First-principles data

Compound, Space group, System, Functional, Remark, Result
Mg2Cd2Zn3Se7, R3m, -, RPBE, -, average volume per atom 27.3 Å³/atom
HfNbTi2O8, Cm, -, r²SCAN, -, average volume per atom 13.1 Å³/atom
CdHgZnTe3, P3m1, -, Stillinger-Weber (force field), -, average volume per atom 31.9 Å³/atom
VCuCl2F, P2/m, -, PBEsol, not the ground state, calculated electronic band gap 0.00 eV
InBN2, P-6m2, -, LDA, -, average volume per atom 14.5 Å³/atom
SrHfTe6, -, 2D slab, PET-OMAD-S (machine-learned potential), -, ΔHf -0.66 eV atom⁻¹
BiSbTe, P3m1, uniaxial strain ε = +4.5% along [1-100], PBEsol, -, ⟨ε⊥⟩ -1.659 %
Ta3VO10, Pm, -, optB88-vdW, -, calculated Eg^dir 1.544 eV